{"compound": "zinc-blende BAs", "system": "Be_B center, charge -1", "method": "HSE06 hybrid DFT", "distance from Be to As (the 4 nearest As) [Å]": 2.12, "stretching force constant between Be and As (the 4 nearest As) [eV/Å²]": 8.8}